Computed values

bimolecular gas-phase exchange SnCl2 + Al(C2H5)3 → Sn(C2H5)Cl + Al(C2H5)2Cl by ωB97M-V//ωB97X-D3(BJ) => Eckart tunneling factor at the highest transition state (100 °C) 1, Eckart tunneling factor at the highest transition state (200 °C) 1, Eckart tunneling factor at the highest transition state (300 °C) 1, Eckart tunneling factor at the highest transition state (400 °C) 1
monoclinic HfO2, W_i, spin magnetic moments of 1 and 0 μB in charge states -1 and -2, respectively by hybrid DFT (HSE06) => transition level above valence band (-1/-2) 5.11 eV, transition level below conduction band (-1/-2) 0.61 eV
heavily doped InAs (F-43m) with 1.56% substitution of In by Ca ([Ca] = 2.8×10²⁰ cm⁻³), periodically arranged neutral impurities, cell dimensions from r2SCAN+rVV10 for the undoped crystal, no spin-orbit interaction by LAK on r²SCAN geometries (remark: the same calculation in HSE06 missed its lab check) => rise of the absorption edge 0.267 eV, optical effective mass of the holes 0.539 m_e, unscreened plasma energy 0.843 eV
reaction Rh(C2H4)2(acac)* → Rh(C2H4)(acac)* + C2H4* on Rh(111) precovered with 5.7 NH per nm², 1.57 nm² cell, acac: acetylacetonate by optB88-vdW//rev-vdW-DF2 (remark: the same calculation in rev-vdW-DF2 missed its lab check on clean surfaces' barriers; the barrier may be far too high, as the path may not begin at the reactant's lowest pose; DFT didn't follow the whole path) => activation barrier from the adsorbed reactant 1.38 eV
an O vacancy near the interface of amorphous ZrO2 on amorphous SiO2, 4.7 Å into the amorphous ZrO2 from interface 2, at a site bonded to 2 Zr by hybrid DFT (HSE06) (remark: one site in one model; includes a wider rearrangement of the stack; not converged with the cell's size; an unsure charge correction; a lower structure may be missing; this method missed its lab check) => effective correlation energy U (charge +1) -0.27 eV
α-cristobalite SiO2(101) with 4.9 single silanols per nm², band of the bend of OH bonded to Hf and Si (mixed with the Si-O stretch of O bonded to Hf and Si; one mode per cell) at the reacting site after the step O-HfCl2(OH)* + H2O → O-HfCl(OH)2* + HCl (earlier: HfCl4 binds at O-H and loses Cl as HCl, then H2O replaces the grafted group's Cl with OH, releasing HCl), 1.6 nm² cell by r²SCAN+rVV10 (remark: the product may have lower forms) => share of the named motion in the band 42 %
WS2, W PKA, 2H polytype (6 S neighbours), 150-atom box at 0 K on the r2SCAN+rVV10 lattice, knock-on velocity parallel to [1 -0.71 -0.29 -0.73], 24° from head-on at a bonded neighbour, clearing the S atom 2.2 Å ahead by 1.0 Å, single 18.8 eV knock-on run by r²SCAN molecular dynamics => distance of the struck atom from its site (at 93.7 fs) 2.48 Å, distance of the struck atom from its site (at 143.96 fs) 3.06 Å, distance of the struck atom from its site (at 209.13 fs) 3.34 Å, distance of the struck atom from its site (at 313.54 fs) 3.22 Å, distance of the struck atom from its site (at 471.11 fs) 2.98 Å, distance of the struck atom from its site (at 704.22 fs) 3.08 Å
h-BN, C_N–B_N complex, at the measured lattice, charge 0, spin 1/2, about C1 symmetry, nucleus: B with 3 B at 1.59 to 1.76 Å and 1 C at 1.87 Å, part of the defect and with the most spin by hybrid DFT (HSE06) => quadrupole coupling eQVzz/h of ¹¹B -3.77 MHz, field-gradient asymmetry η 0.31, net spin on the atom (in its Voronoi cell) 0.391 electrons, net s spin on the atom (in its PAW sphere) 0.012 electrons, net p spin on the atom (in its PAW sphere) 0.208 electrons